ordered Si₀.₂₅Ge₀.₇₅O₂ (C2), -2.4% (010) biaxial strain | GLLB-SC | hole effective mass (harmonic mean over directions) 3.476 mₑ